Within SevenNet-0 (machine-learned potential), tetragonal Pt2Si (I4/mmm, No. 139) (remark: doubtful) is found to have a frequency of the lowest Γ-point optical mode (negative values denote imaginary frequencies) of 125.4 cm-1.
Within DFT (LDA), W3MoS5Se3 (Cm) is found to have a calculated direct band gap of 1.286 eV.
Within DFT-PBEsol, cubic VGe3 (Pm-3n, No. 223) (+1.5% uniaxial strain along [111], other dimensions held) is found to have a mean nearest-neighbour (NN) spacing of 2.590 Å, a shortest bond length from Ge to its first coordination sphere of 2.520 Å and a largest Ge–ligand distance in the first coordination shell of 3.108 Å.
Within DFT-PBEsol, rhombohedral BiFeO3 (R3m, No. 160) is found to have a near-Fermi-level density of states (DOS, window half-width ≈ 0.2 eV) of 0.549 states/eV per atom, an electron spin polarization in an energy window around E_F of -58.59 % and a highest spin magnetic moment among all atomic sites of 2.836 Bohr magnetons. Measurements on BiFeO3 (R3c) find an ordered moment of 3.8 μB (for Fe, approximate).